| compound | space group | system | functional | result |
|---|---|---|---|---|
| AgMg2AlTe4 | I-42m | - | r²SCAN | lattice thermal conductivity in its best direction at 300 K by the Boltzmann equation in r2SCAN 2.97 W/(m K) |
| AgZn2AlTe4 | I-42m | - | G0W0 with spin-orbit coupling | theoretical band gap 2.12 eV |
| scandium digermanide (ScGe2) | Cmcm | (041)-oriented surface | r²SCAN | surface energy 1.17 J/m2 |
| HfMoAl | Cmcm | - | r²SCAN | shear modulus 67 GPa; Young's modulus 176 GPa |
| BiSbSeBr | R-3m | - | r²SCAN+rVV10 | bulk modulus 24 GPa |
| AcIr3Zn2 | P6/mmm | (21-31)-oriented surface | r²SCAN | surface energy 1.67 J/m2 |
| BeSnAsP | Cc | temperature: 300, mass of: As, mass: 31.0 | Boltzmann equation in r²SCAN, with As's mass set to 31 | share of the lattice thermal conductivity that is tunnelling between modes at 300 K by the Boltzmann equation in r2SCAN, with one element's mass changed 0.22 %; share of the heat-carrying phonons' scattering that is by four-phonon collisions at 300 K by the Boltzmann equation in r2SCAN, with one element's mass changed 5.6 %; free path beyond which half of the heat is carried at 300 K by the Boltzmann equation in r2SCAN, with one element's mass changed 382.7 nm; lattice thermal conductivity along a at 300 K by the Boltzmann equation in r2SCAN, with one element's mass changed 27.45 W/(m K); lattice thermal conductivity along b at 300 K by the Boltzmann equation in r2SCAN, with one element's mass changed 29.06 W/(m K); lattice thermal conductivity along c at 300 K by the Boltzmann equation in r2SCAN, with one element's mass changed 27.36 W/(m K) |
| CuAlSiSe4 | I-4 | - | MPB, on r²SCAN with the gap of HSE06 | least pitch of two waveguides at 1550 nm 1596 nm |
| NbFeB | P-62m | - | r²SCAN | spin polarisation of the current, negative for the minority spin -13 %; lowest plasma frequency of any direction 1.79 eV; highest plasma frequency of any direction 2.89 eV; resistivity times mean free path 26.0 10⁻¹⁶ Ω m²; resistivity times mean free path, along the best axis 16.7 10⁻¹⁶ Ω m²; resistivity times mean free path, along the worst axis 36.0 10⁻¹⁶ Ω m² |
| CaMg3Si4O12 | C2 | - | r²SCAN with the gap of HSE06, with independent particles | highest principal long-wave refractive index 1.64; energy of the single oscillator that stands for its dispersion 13.8 eV |
| BaNi2(AsO4)2 | R-3 | - | r²SCAN+U | bulk modulus 70 GPa |
| AgZnGaTe3 | C2221 | - | G0W0 with spin-orbit coupling | theoretical band gap 1.35 eV |